gallium mononitride, oxygen dopant on a nitrogen site next to a manganese dopant on a gallium site (O_N–Mn_Ga), charge +1, spin 2, about Cs symmetry, nucleus: Ga with 4 N at 1.93 to 1.95 Å, 3.23 Å from the atom with the most spin, mean of 2 alike
functional: DD-PBE0 on HSE06 geometries
remark: the isotropic part lacks core polarization
isotropic ⁶⁹Ga hyperfine coupling a: 16.2 MHz
axial ⁶⁹Ga hyperfine coupling b (A∥ = a + 2b): 1.16 MHz